Simulation summary

Calculations on Ag2B2SeS3 [P1, No. 1] with r²SCAN yield a static dielectric constant of 9.
Calculations on CdSe [R3m, No. 160] with r²SCAN (remark: doubtful) yield a static dielectric constant of 10. In the lab, CdSe (wurtzite, P63mc) shows a static permittivity of 10.6 (300 K).
With r2SCAN+D3(BJ)-ATM, we obtain for Sc2AlF9 [P-3m1, No. 164] (biaxially strained by -1.6% in the (0001) plane) a static dielectric constant of 6.
Calculations on Ca2SnF8 [C2/m] (+2.25% shear strain between [010] and [001]) with GGA-PBEsol yield a static dielectric constant of 8.
Calculations on Si5GeS12 [C2, No. 5] with GGA-PBEsol yield a static dielectric constant of 6.
Calculations on PdHgF6 [R-3, No. 148] (same cell size and shape as NiHgF6) with r²SCAN yield a static dielectric constant of 7.
With GGA-PBEsol, we obtain for Ga2Al2PSbAs2 [Fmm2, No. 42] (remark: doubtful) a static dielectric constant of 14.
With r2SCAN+D4, we obtain for ZnH2CdO2Cl2 [P3m1, No. 156] a static dielectric constant of 10.
With GGA-PBEsol, we obtain for Cs2ThPbS4 [P2/m, No. 10] a static dielectric constant of 17.
Calculations on Cs2PoBrCl5 [I4mm, No. 107] (biaxially strained by +1% in the (100) plane) with r²SCAN yield a static dielectric constant of 7.
Calculations on zircon-type LuVO4 [I41/amd] (+1% uniaxial strain along [110]) with GGA-PBEsol yield a static dielectric constant of 12.
Calculations on Ag3NbS2TeSe [Cm, No. 8] (biaxially strained by -1% in the (001) plane) with GGA-PBEsol yield a static dielectric constant of 7.
Calculations on Rb2PdSe2 [Immm] with GGA-PBEsol yield a static dielectric constant of 10.
With GGA-PBEsol, we obtain for CaHOF [R3m, No. 160] (ε_biax = +1.6% in the (0001) plane, all other strains zero) a static dielectric constant of 6.
Calculations on BeCdSeTe [Pmm2, No. 25] with r2SCAN+D3(BJ)-ATM yield a static dielectric constant of 10.
Calculations on InGa2Al2N5 [Cm, No. 8] with GGA-PBEsol yield a static dielectric constant of 10.